DFT results

We ran r²SCAN on WMoY2O8 (C2, No. 5) (remark: doubtful: the cell and its end members may not have kept one structure) and found that its energy of mixing from YWO4 and YMoO4 in the C2/c structure is -33.94 meV/atom.